Formula	Space group	Theory	Result
KBa2Cr2F11	I4/mmm	r2SCAN+U	Cr–F nearest-neighbor distance 1.89 Å; Ba–F nearest-neighbor distance 2.77 Å; K–F nearest-neighbor distance 3.01 Å
Rb₂KTlI₄	P2/m	r2SCAN+rVV10	K–I nearest-neighbor distance 3.51 Å; Tl–I nearest-neighbor distance 3.51 Å; Rb–I nearest-neighbor distance 3.63 Å
K₃Sc₂USe₆	C2/m	r2SCAN+rVV10	Sc–Se nearest-neighbor distance 2.76 Å; U–Se nearest-neighbor distance 2.92 Å; K–Se nearest-neighbor distance 3.17 Å
BaIr₂Sn₂	I4/mmm	r2SCAN	first-neighbor distance r(Ir–Ir) 2.50 Å; Ir–Sn nearest-neighbor distance 2.74 Å; Ba–Ir nearest-neighbor distance 3.49 Å
AgAl₆	R3̄m	r2SCAN	first-neighbor distance r(Al–Al) 2.80 Å; Ag–Al nearest-neighbor distance 2.81 Å
Rb₂MnFeCl₆	Immm	r2SCAN+U+rVV10	Fe–Cl nearest-neighbor distance 2.46 Å; Mn–Cl nearest-neighbor distance 2.50 Å; Rb–Cl nearest-neighbor distance 3.51 Å
TiNi₇	Fm3̄m	r2SCAN	first-neighbor distance r(Ni–Ni) 2.49 Å; Ti–Ni nearest-neighbor distance 2.49 Å
Tl₂YInBr₆	R3	r2SCAN+rVV10	Y–Br nearest-neighbor distance 2.78 Å; In–Br nearest-neighbor distance 3.15 Å; Tl–Br nearest-neighbor distance 3.27 Å
Na3Gd2(BO3)3	Amm2	r2SCAN	B–O nearest-neighbor distance 1.36 Å; Na–O nearest-neighbor distance 2.30 Å; Gd–O nearest-neighbor distance 2.33 Å
Cs₂Pm₂HfTe₆	C2/m	r2SCAN+rVV10	Hf–Te nearest-neighbor distance 2.92 Å; Pm–Te nearest-neighbor distance 3.14 Å; Cs–Te nearest-neighbor distance 3.76 Å
Li6CdPb	R-3m	r2SCAN	first-neighbor distance r(Li–Li) 2.74 Å; Li–Pb nearest-neighbor distance 2.87 Å; Li–Cd nearest-neighbor distance 2.89 Å
AgIn₂Po₃At	Cm	r2SCAN+rVV10	Ag–Po nearest-neighbor distance 2.79 Å; In–Po nearest-neighbor distance 2.87 Å; In–At nearest-neighbor distance 2.89 Å
KPuGe₂Br₈	P1̄	r2SCAN+rVV10	Ge–Br nearest-neighbor distance 2.46 Å; Pu–Br nearest-neighbor distance 2.86 Å; K–Br nearest-neighbor distance 3.16 Å
Ca₃Ag₃Al₈	Immm	r2SCAN	Ag–Al nearest-neighbor distance 2.64 Å; first-neighbor distance r(Al–Al) 2.69 Å; Ca–Al nearest-neighbor distance 3.14 Å
AgVO₃·H₂O	Pnma	r2SCAN+rVV10	O–H nearest-neighbor distance 0.98 Å; V–O nearest-neighbor distance 1.63 Å; Ag–O nearest-neighbor distance 2.19 Å
Zr₅AuZn₄	P4/mmm	r2SCAN	Zr–Zn nearest-neighbor distance 2.87 Å; Zr–Au nearest-neighbor distance 2.97 Å